DFT results

formula; space group; theory; formation energy per atom [eV/atom]
TiTaFe₂; P4/mmm; r2SCAN; -0.1
CuAlSnSe₄; Imma; r2SCAN; -0.6
Rh₂SbTe₂; P6₃/mmc; r²SCAN+rVV10; -0.5
Cs2AmS3; C2/m; r²SCAN+rVV10; -1.5
MnTiV₄O₁₂; C2; r²SCAN+U; -2.5
CuAuIn₂; Amm2; r2SCAN; -0.1
CaNiAgGe₂; I4̄m2; r2SCAN; -0.3
Y₆IrAg₅; Cmmm; r2SCAN; -0.4
ScAg3Zn8; P3m1; r2SCAN; -0.1
Sr₂Mn₂O₄Se; Pnma; r2SCAN; -2.5
Ti₃InN; Cmcm; r2SCAN; -1.0
C₁₈H₁₂N₂O₆; P1̄; r²SCAN+rVV10; -0.1